{"compound": "cubic CuGaAl4O8", "space_group": "No. 216", "system": "point defect v_{O}^0 (next to 3 Al and 1 Cu), 28-atom supercell, referenced to the pure elements", "method": "MACE-MPA-0 (machine-learned potential)", "formation energy [eV]": 5.5}
{"compound": "4H-NbSe2", "system": "point defect v_{Se}^0 (site 3 of 4), 36-atom host supercell, Se-rich regime", "method": "r2SCAN+D3(BJ)", "formation energy [eV]": 2.5}
{"compound": "alpha-SnO", "system": "point defect v_{O}^0, -0.75% biaxial (001) strain, 32-atom supercell, O-rich conditions", "method": "r²SCAN", "remark": "doubtful: it includes the strain energy of another functional's geometry", "formation energy [eV]": 4.2}
{"compound": "C15 HfZn2", "system": "point defect Zn_{Hf}^0, 24-atom host supercell, Zn-rich regime", "method": "PBEsol", "formation energy [eV]": -0.2}